Crystal; Space group; System; Theory; Remark; Result
gas-phase dissociative electron attachment e⁻ + AsH2(NMe2) → AsH(NMe2) + H⁻; -; -; ωB97M-V//ωB97X-D3(BJ); not checked against measurements; thermochemical threshold energy at 0 K 2.08 eV
one Rh adatom on free-standing monolayer 1H-MoS2 with two S vacancies, one per face at the closest possible separation, under 4% biaxial tensile strain; -; -; RPBE on r²SCAN+rVV10 geometries; the same calculation in r2SCAN+rVV10 missed its lab check; "binding energy (at its deepest site, against the free atom, positive if bound) 4.07 eV; energy relative to an adatom on the pristine sheet (at its deepest site) -1.47 eV"
the gas-phase ion-pair formation e⁻ + NiHF → NiF⁺ + H⁻ + e⁻; -; -; r²SCAN-D4//ωB97X-D3(BJ); not checked against measurements; thermochemical threshold energy at 0 K 11.44 eV
single Au adatom on a free-standing pristine 1H-TaS2 monolayer; -; -; rev-vdW-DF2; the same calculation in r2SCAN+rVV10 missed its lab check; "binding energy (at its deepest site, against the free atom, positive if bound) 1.77 eV; energy relative to the free atom (at the transition state for passing through) 1.56 eV; energy relative to bulk Au (at its deepest site) 1.60 eV; energy relative to bulk Au (at the transition state for passing through) 4.93 eV"
Me3Al adsorbed on Si(100)-(2×1) terminated by one F on each dimer atom; -; undissociated, 0.85 molecules/nm²; ωB97M-V//r²SCAN+rVV10; "not checked against measurements; at best metastable, as a reacted form is lower in r2SCAN+rVV10"; adsorption energy (against half a free Al2Me6 molecule) -0.21 eV
amorphous hydrogenated silicon carbonitride (a-SiCN:H) containing 39 at.% hydrogen (Si36N22C28H54 model); -; one CO2 molecule, bottleneck in one cell, ring of 12 Si + 5 C + 7 N, center 1.79 Å from the closest atom of the pristine glass, closest contact d(O–H) = 1.99 Å; r²SCAN+rVV10; "not checked against measurements; the glass is a bond-switching model; for the intact gas, which may also react with the glass"; "barrier to permeation (highest point of the easiest path through the glass, relative to the free gas) 1.14 eV; barrier to diffusion (highest point of the easiest path through the glass, relative to the lowest site) 1.70 eV; zero-point correction to the barrier to permeation 0.04 eV"
pair of neutral Sc and Zr atoms in vacuum; -; minimum-energy electronic state among those found; scalar-relativistic r²SCAN; -; "energy of the next electron configuration found above the lowest (1.6 Å apart) 0.29 eV; energy of the next electron configuration found above the lowest (1.8 Å apart) 0.25 eV; energy of the next electron configuration found above the lowest (2 Å apart) 0.17 eV; energy of the next electron configuration found above the lowest (2.2 Å apart) 0.01 eV"
gaseous Zr(NH2)2(NMe2)2; -; name: diamidobis(dimethylamido)zirconium; binary-encounter-Bethe (BEB) theory on Hartree-Fock orbitals with an ωB97M-V threshold; "not checked against measurements; Hartree-Fock's electronic state may differ from DFT's"; "peak total electron-impact ionization cross section 25.1 Å²; electron energy at the peak of the ionization cross section 76 eV"
2H-MoTe2; P63/mmc; As on Mo's site; DD-RSH-CAM; "a charge may not be stable; this method missed its lab check"; "transition level above valence band (-1/-2) 0.92 eV; transition level below conduction band (-1/-2) 0.22 eV"
CF3⁻ + In DEA channel of gaseous In(CF3); -; -; PBE0-D3(BJ)//ωB97X-D3(BJ); not checked against measurements; thermochemical threshold energy at 0 K 0.80 eV
C_i at the asymmetric 64° GB (8 -9 1 12)/(3 2 -5 -18), hcp Ru; -; rank 1 among 106 sites, lowest MLIP energy first, solute density 0.8 nm⁻²; r²SCAN + Landauer transport; this method missed its lab check on pure metals' clean boundaries; "specific resistance added to the clean boundary's 0.016 fΩ m²; specific resistance 0.708 fΩ m²; mean electron reflection probability (incident from the (8 -9 1 12) grain) 54.1 %; mean electron reflection probability (incident from the (3 2 -5 -18) grain) 55.9 %; Landauer conductance per area 0.7769 ×10¹⁵ S/m²"
amorphous indium gallium zinc oxide with an atomic ratio of In:Ga:Zn = 1:1:2; -; "O atom (neighbours Zn at 1.94 Å (which has 4 O), Zn at 1.95 Å (4 O), In at 2.19 Å (6 O), In at 2.23 Å (6 O); 4.45 Å from the defect) at interstitial H (charge 0; as H on metal; nearest metals Zn at 1.7 Å, In at 1.8 Å, Zn at 2.7 Å, Ga at 3.3 Å and In at 3.4 Å)"; r2SCAN meta-GGA; "a learned potential made the glass; the structure isn't a minimum in HSE06; this form is never the stable one in HSE06"; "isotropic ¹⁷O hyperfine coupling -10.8 MHz; principal ¹⁷O hyperfine value (smallest in size) 8.4 MHz; principal ¹⁷O hyperfine value (middle in size) 8.5 MHz; principal ¹⁷O hyperfine value (largest in size) -49.2 MHz"
amorphous In-Ga-Zn oxide (In:Ga:Zn = 2:1:3); -; "Zn atom (neighbours O at 1.87, 1.98, 1.98 and 2.06 Å; nearest metal Zn at 2.60 Å; 4.36 Å from the defect) at interstitial H (charge 0; as H on metal; nearest metals Zn at 1.7 Å, Zn at 1.8 Å, Zn at 2.1 Å, Zn at 3.5 Å and Ga at 3.5 Å)"; LAK on r²SCAN geometries; "a learned potential made the glass; the structure isn't a minimum in HSE06; the isotropic part lacks core polarization; this form is never the stable one in HSE06"; "isotropic ⁶⁷Zn hyperfine coupling -29.6 MHz; principal ⁶⁷Zn hyperfine value (smallest in size) -23.9 MHz; principal ⁶⁷Zn hyperfine value (middle in size) -25.2 MHz; principal ⁶⁷Zn hyperfine value (largest in size) -39.5 MHz"
PbZrO3; Pbam; Al on Pb's site, on the 4h site with 8 O neighbours at a mean 2.73 Å; HSE06 hybrid DFT; "a lower state may be missing; a charge may not be stable; the host's gap is unsure; not checked against measurements"; "transition level above valence band (+1/0) 3.73 eV; transition level below conduction band (+1/0) 0.15 eV; transition level above valence band (0/-1) 3.83 eV; transition level below conduction band (0/-1) 0.05 eV"
amorphous Si3N4 with 4.3 NH2 and 4.3 NH per nm², carrying the product of N-H* + Mo(NtBu)2(NMe2)2 → N-Mo(NtBu)2(NMe2)* + HNMe2; -; reaction Mo(NtBu)2(NMe2)* + H2 → MoH(NtBu)2* + HNMe2, 2.33 nm² surface unit cell, gas-phase pressure of 10 Pa; transition-state theory on HSE06-D3(BJ)//r²SCAN+rVV10; "not checked against measurements; its edge-sharing tetrahedra may be unusually reactive; one patch of a glass that a learned potential made; the reference surface relaxed to a lower form; the slab has a lower form"; "log10 of the reverse rate constant in s⁻¹ (250 °C) 4.1; log10 of the reaction probability per collision (250 °C) -15.7"
rearranged form of hydroxylated hexagonal La2O3(0001), with OH, after replacing 10.0 OH per nm² by F; -; reaction OH(surface) + 1/2 F2(g) → F(surface) + 1/2 O2(g) + 1/2 H2(g), 1.20 nm² cell; r²SCAN+rVV10; "not checked against measurements; a rebuilt layer, which a real surface needn't reach"; mean reaction energy (from zero up to this coverage) -1.12 eV
amorphous-phase Ga2O3; -; O atom (bonded to 3 Ga at 1.85 to 1.92 Å) (the lower in coupling of 2 such), defect-free, melt-quenched sample 2; LAK on r²SCAN geometries; "such values missed their lab check; a learned potential made the glass"; quadrupole coupling C_Q of ¹⁷O 5.28 MHz
reaction Ti(N(CH3)2)Cl* → Ti(N(CH3)2)* + Cl* on N/Ti-terminated TiN(100); -; -; harmonic transition-state theory on r²SCAN+rVV10//rev-vdW-DF2; the same calculation in rev-vdW-DF2 missed its lab check on barriers; "log10 of the forward rate constant in s⁻¹ (200 °C) -5.3; log10 of the forward rate constant in s⁻¹ (300 °C) -2.2; log10 of the forward rate constant in s⁻¹ (400 °C) 0.1; log10 of the backward rate constant in s⁻¹ (300 °C, per site at unit coverages) 10.2"
gas-phase reaction Se(iBu)2 → SeH(iBu) + Me2C=CH2; -; -; CCSD(T)//PBE0-D3(BJ); not checked against measurements; activation enthalpy at 298 K (one step) 277.6 kJ/mol
gas-phase EI fragmentation pathway CF3CH2CF3 + e⁻ → CF3CHCF3 + H⁺ + 2e⁻; -; parent molecule: 1,1,1,3,3,3-hexafluoropropane; CCSD(T)//ωB97X-D3(BJ); -; thermochemical threshold energy at 0 K 18.11 eV
N at the Σ9 (114)[1-10] symmetric tilt grain boundary in fcc Ir; -; one solute atom per 1.25 nm²; DFT (PBEsol); the same calculation in r2SCAN missed its lab check; segregation energy from an interstitial site in bulk Ir (negative if bound) (most stable site) -1.75 eV
the reaction AlBr2Cl* → AlBrCl* + Br* on Al-terminated γ-TiAl(110); -; -; r²SCAN+rVV10//rev-vdW-DF2; "the same calculation in rev-vdW-DF2 missed its lab check; the slab's lower magnetic state isn't used"; "activation barrier from the adsorbed reactant 0.15 eV; energy of the transition state relative to the gas-phase reactant -2.06 eV"
tetragonal SrTiO3; -; V_Ti center, charge -4, atom: Ti with 6 O at 1.78 to 2.05 Å, 3.9 Å from the defect; r2SCAN meta-GGA; -; "Bader charge of Ti (ground state) 2.24 e; change in the Bader charge of Ti (from the perfect crystal) -0.05 e"
gaseous MoEtCl4⁻; -; anion of: tetrachloro(ethyl)molybdenum; ωB97M-V//ωB97X-D3(BJ); -; ground-state spin multiplicity 3
gaseous SiH2FCl⁻; -; doublet, anion of: chlorofluorosilane; ωB97X-D3(BJ); the ion is at best metastable; "Si-H distance (center to ligand) 1.497 Å; Si-F distance 1.705 Å; Si-Cl distance 2.387 Å; Cl-Si-F angle 166 degrees; Cl-Si-H angle 91 degrees; F-Si-H angle 97 degrees"
bare Pt(111); -; ordered monolayer of the thiol C11H24S (R-SH → RS* + ½ H2, R = undecyl), 4.28 molecules per nm², 2 per cell; r²SCAN+rVV10 on rev-vdW-DF2 geometries; "this kind of calculation missed its lab check; such changes were mostly too negative"; change in work function on coating -2.26 eV
an N vacancy near the interface of Si3N4 on Si(001); -; 4.3 Å into the amorphous Si3N4 from interface 2, at a site bonded to 3 Si; TASK; "one site in one model; one charge is only metastable; the same calculation in HSE06 missed its lab check"; transition level above valence band of Si (0/-1) 1.32 eV
water-induced rupture of the Si–Si bond in the model SiGe cluster SiH(GeH3)(SiH3)-SiH3 in aqueous medium; -; model with 3 extra explicit waters, reacting directly in pure water without forming an adduct; ωB97M-V/SMD//B3LYP-D4; this method missed its lab check; "Gibbs energy of the reactant complex relative to the separated reactants (25 °C) 22.5 kJ/mol; Gibbs energy of the transition state relative to the separated reactants (Si-O forms, Si-Si breaks and 4 H transfers, 25 °C) 143.0 kJ/mol; Gibbs energy of the product complex relative to the separated reactants (25 °C) -34.5 kJ/mol"
heavily nitrogen-doped 3C-SiC (F-43m, doping concentration 1.5×10²¹ cm⁻³, 3.12% Si-site substitution); -; periodically repeated neutral impurity with 3m point symmetry, at the pure host's r2SCAN lattice constants, SOC not included; LAK on r²SCAN geometries; "not checked against measurements; the valence band edge is ill-defined"; "shift on doping of the lowest level into which the valence band edge splits (minority spin) -0.607 eV; spectral weight of the lowest level into which the valence band edge splits (minority spin) 11 %; shift on doping of the second-lowest level into which the valence band edge splits (minority spin) -0.006 eV; spectral weight of the second-lowest level into which the valence band edge splits (minority spin) 64 %; shift on doping of the third-lowest level into which the valence band edge splits (minority spin) 0.621 eV; spectral weight of the third-lowest level into which the valence band edge splits (minority spin) 20 %"
AlCl3 on clean monoclinic ZrO2(-111); -; coverage 0.75 per nm², reacted: split into AlCl2 (on O and Zr) and Cl (on Zr), 1 Al-Cl bond opened; rev-vdW-DF2//r²SCAN+rVV10; "not checked against measurements; counts from the monomer, though the vapour can be largely dimers; other products may be lower"; reactive adsorption energy from the gas (negative if exothermic) -3.08 eV
low-density amorphous InGaZnO4 (5.24 g/cm³); -; "O atom (bonded to 2 In and 1 Ga; 3.15 Å from the defect) at an O vacancy (charge +2; the missing O was bonded to 1 In, 1 Ga and 1 Zn; nearest metals In at 2.3 Å, Zn at 2.4 Å, Ga at 2.8 Å, In at 3.1 Å and Ga at 3.4 Å)"; r2SCAN meta-GGA; "not checked against measurements; a learned potential made the glass; without the cell's charged background, about 0.2 eV higher per unit of positive charge; with the core hole its sign may differ"; "initial-state O 1s binding-energy shift (relative to its element's mean in the defect-free film) 0.79 eV; initial-state O 1s binding-energy shift (relative to the same atom without the defect) 0.43 eV"
a-Al2O3 with 7.2 F atoms/nm²; -; etch step *AlF + HF(g) → *AlF-F + H (on 1 O) (HF splitting its H-F bond), at a site with one Al that starts bonded to F at 1.78, O at 1.80, O at 1.88, O at 1.88 and O at 1.88 Å, 1.11 nm² cell; transition-state theory on rev-vdW-DF2//r²SCAN+rVV10; "not checked against measurements; a lower path may exist; a surface atom is also pulled from its site; one patch of a glass that a learned potential made; one site of one small amorphous model; the surface is metastable, as it has a lower form"; "log10 of the rate constant of crossing the barrier in s⁻¹ (from the adsorbed state, 25 °C) 6.5; log10 of the rate constant of crossing the barrier in s⁻¹ (from the adsorbed state, 250 °C) 9.4; log10 of the rate constant of crossing the barrier in s⁻¹ (from the adsorbed state, 600 °C) 10.9"